First-principles data

WSi2O6 [C2/c]; r2SCAN+U; sizes of spin moments (with spin-orbit coupling, W) 0.89 μB; net spin moment (with spin-orbit coupling) 1.96 μB per formula unit
monoclinic LiK$_5$Br$_6$ [C2/m]; r2SCAN+SOC; valence spin splitting 0.00 meV; valence spin splitting coefficient α 0.00 eV Å; conduction spin splitting 0.00 meV; conduction spin splitting coefficient α 0.00 eV Å
orthorhombic NiFeZr$_6$ [Amm2]; r²SCAN; nearest neighbours (Zr–Ni) 2.61 Å; nearest neighbours (Zr–Fe) 2.62 Å
orthorhombic Cu$_4$BaTe$_3$ [Cmcm]; r2SCAN+SOC; r2SCAN gap with the coupling 0.00 eV